Computed values

Compound	Theory	Remark	Energy of substitutional Se above the most favourable Se configuration there [eV]	Relative stability of the Se_Ag–V_Ag pair (energy above the most stable Se state there) [eV]	E(Se interstitial or interstitialcy) − E(most stable Se state there) [eV]
Se diffusion along the Σ5 (310)[001] symmetric tilt grain boundary in fcc Ag	r²SCAN	this method missed its lab check	0.00	0.37	0.24